Within DFT-HSE06, Ti2EuSrO6 (space group I-42m, tetragonal) is found to have a maximum local spin moment of 6.680 Bohr magnetons. NbP (space group P-6m2) (at 2.5 GPa) was studied in DFT-PBEsol, where its a equals 3.272 Å, its unit-cell parameter c equals 3.315 Å, its density ρ equals 6.692 g cm⁻³, its avg. NN distance r_NN equals 2.513 Å and its avg. NN distance at the Nb site (6 neighbors) equals 2.513 Å. In experiments on NbP (tetragonal, I41md) at ambient pressure, the density is 6.5 g/cm³ (298 K). Within PET-OMAD-S (machine-learned potential), NbZrHf2O8 (space group Pmm2, orthorhombic) (+2% axial strain along [100] at fixed cross-section) is found to have a strain energy per atom of 5.244 meV/atom and a stress along the uniaxial loading direction (positive for tension) of 7.604 GPa. Within DFT-r2SCAN, ZnLa2SiO6 (space group P4/mmm, tetragonal) is found to have a computed electronic band gap of 1.08 eV. An atomically thin sheet of ordered MoS1.5Se0.5 was studied in SCAN (remark: doubtful), where its hole effective mass (harmonic mean over directions) equals 0.553 m₀. Ba3NAs (space group Pm-3m, cubic) was studied in PBE+D3(BJ), where its atomic volume equals 32.4 A^3/atom. Within DFT-r2SCAN, NbTiO4 (space group I-4m2, tetragonal) (+0.8% [110] uniaxial strain) is found to have a magnetic moment of 0.13 Bohr magnetons per atom. CuCdCeO4 (space group I4mm, tetragonal) (+0.5% [110] uniaxial strain) was studied in SevenNet-0 (machine-learned potential), where its strain energy per atom equals 0.236 meV/atom and its stress along the uniaxial loading direction (positive for tension) equals 1.175 GPa. VScC2 (space group R-3m, rhombohedral) ((0001) plane strained biaxially by -0.75%) was studied in DFT-PBEsol, where its computed electronic band gap equals 0.00 eV. Within DFT-PBE, PdP2 (space group C2/c, monoclinic) is found to have an atomic volume of 17.2 A^3/atom. Within PET-OMAD-S (machine-learned potential), K2SeBr6 (space group Fm-3m, cubic) ((001) plane strained biaxially by +1%) is found to have a strain energy per atom of 0.321 meV/atom and a mean in-plane stress σ_∥ (positive = tensile) of 0.167 GPa. Within r2SCAN+rVV10, Ta2LuLaO8 (space group C2, monoclinic) (-3.6% biaxial strain parallel to (100), zero out-of-plane strain) is found to have a hole effective mass (harmonic mean over directions) of 2.340 m₀. Within DFT-PBE, GeSi4C4Sn (space group P3m1) (+0.8% biaxial strain in the (11-20) plane) is found to have a mean density of states in a window of roughly ±0.2 eV centred on E_F of 0.142 states/eV per atom, a strain energy per atom of 1.628 meV/atom and a mean in-plane stress σ_∥ (positive = tensile) of 2.656 GPa. SrCu2O2 (space group I41/amd) (-1.6% biaxial strain in the (001) plane) was studied in rigid-ion Morse (force field) (remark: doubtful: it relaxed to a cell whose proportions differ from the given one's by over 8%), where its atomic volume equals 13.3 A^3/atom. Within SevenNet-l3i5 (machine-learned potential), CuNi (space group P-6m2, hexagonal) is found to have an atomic volume of 11.2 A^3/atom. Bi2Se (space group I41/amd, tetragonal) (+1% [001] uniaxial strain) was studied in DFT-PBEsol, where its a equals 8.141 Å, its unit-cell parameter c equals 5.678 Å, its density ρ equals 8.771 g cm⁻³, its avg. NN distance r_NN equals 2.946 Å, its shortest bond length from Bi to its first coordination sphere equals 2.946 Å and its maximum first-shell Bi–neighbour separation r_max equals 3.209 Å.